Calculated properties

decomposition of surface-bound HCHO to surface-bound CH2 and O on Ru(0001) with 5.9 coadsorbed C2H5 per nm², 1.02 nm² cell
functional: harmonic transition-state theory on optB88-vdW//rev-vdW-DF2
remark: the same calculation in rev-vdW-DF2 missed its lab check on clean surfaces' barriers
log10 of the forward rate constant in s⁻¹ at 200 °C: 4.4
log10 of the forward rate constant in s⁻¹ at 300 °C: 6.0
log10 of the forward rate constant in s⁻¹ at 400 °C: 7.1